Calculated properties

When the aqueous-phase oxidation of GeH(SiH<sub>3</sub>)F-SiH<sub>3</sub> (a cluster representing SiGe) at the Ge-Si bond by the HO<sub>2</sub>⁻ ion (3 further explicit waters, etchant at 1 mol/L, multistep oxidation) is calculated with r2SCAN-D4/SMD//B3LYP-D4 (remark: this method missed its lab check; ωB97M-V's barriers for Ge and SiGe are far above those from measured etch rates), the maximum Gibbs energy rise from the reactants or any on- or off-path minimum to a later transition state at 25 °C is 22.2 kJ mol⁻¹ and the common logarithm of the transition-state theory (TST) rate per bond per second in 1 molar etchant at 25 °C is 8.9.